r2SCAN meta-GGA predicts that the (10-10) surface of Ba3Pt2ZrO9 in P63/mmc (on: cation) (remark: with the H2O and NH3 split) has a cation-site adsorption energy of H2O relative to that of NH3 of -0.15 eV.